[LAK] Hf4Nb2Al3C3 in C2/c, neutral hydrogen at an interstitial site, 24 atoms per supercell, pure elements as reference (remark: doubtful: it includes the strain energy of another functional's geometry): formation energy = -0.4 eV
[DFT-r2SCAN] CoMoP2 in P63/mmc: lattice constant a = 3.294 Å, lattice constant c = 11.11 Å, density = 6.897 g/cm³, mean distance to the nearest neighbour = 2.305 Å, shortest distance between two atoms = 2.251 Å
[DFT-r2SCAN] YWO4 in Cmmm, (010) surface, 13.8 Å film: surface energy = 0.7 J/m²
[DFT-r2SCAN] MgZn4Se5 (100) surface in I-4, t_film = 13.5 Å: surface energy = 0.8 J/m²
[HSE06+D3(BJ)] VSb3Se8 in R-3m, sheet, 2 layers (remark: doubtful): density of states within about 0.2 eV of the Fermi level = 0.115 states/eV per atom, spin polarisation near the Fermi level = -98.12 %
[DFT-HSE06] BaAuSbTe3 (010) surface in P2_1/m, t_film = 6.7 Å: surface energy = 0.3 J/m²
[DFT-r2SCAN] LaIrAl2 (11-20) surface in R3m, t_film = 10.9 Å: surface energy = 1.3 J/m²
[MS0] AgAuCuSn in P21/m: calculated band gap = 0.0 eV